With PET-MAD-S 1.6 (machine-learned potential), we obtain for Na2Tl6TeBr7 [Imm2] (close pair) (remark: doubtful) a defect–defect interaction energy (negative if attractive) of -0.220 eV.

With vdW-DF3-opt2, we obtain for a (100)-oriented Mg2La2Sb2N surface [I4/mmm] (9.1 Å film) (remark: doubtful: it includes the strain energy of another functional's geometry) a γ_surf of 1.1 J/m^2.